DFT results

## LaIr4B4 (space group P42/n, #86), substitutional P on the B site, 1 in 16
SG4 results
density of states within about 0.4 eV of the Fermi level: 0.340 states/eV per atom

## Li4SSe (space group P4/mmm)
PET-OMat-S+D3(BJ) (machine-learned potential) results
formation energy: -1.40 eV per atom

## Sr4GeS5 (space group I4), neutral Ge vacancy, 40-atom cell, from the pure elements
HSE06 hybrid DFT results
formation energy: 1.47 eV

## KReO4 (space group C2/c, #15), substitutional Cs on the K site, 1 in 4
r2SCAN meta-GGA results
lattice constant a: 8.267 Å
lattice constant b: 12.79 Å
lattice constant c: 5.843 Å
mean distance from the doped site to its 8 nearest neighbours: 2.995 Å
change in volume per atom: 7.183 %

## Ca6Pd5Ag (space group Cmmm), (010) surface, 14.9 Å film
HSE06 hybrid DFT results
calculated band gap: 0.00 eV

## Ni3Sn2Sb2 (space group Cm), (010) surface, 8.1 Å film
GAM results
work function: 4.31 eV

## In5Ga3Te4Se4 (space group P3m1), I substituting for Se (site 2 of 4), 1 in 12
HSE06+D3(BJ) results
calculated widest gap near the Fermi level: 0.678 eV
calculated gap between filled and empty levels: 0.000 eV

## (010) TiAl5 surface (space group Cmmm, #65), 12.5 Å film
PBEsol+DMFT results
calculated band gap: 0.00 eV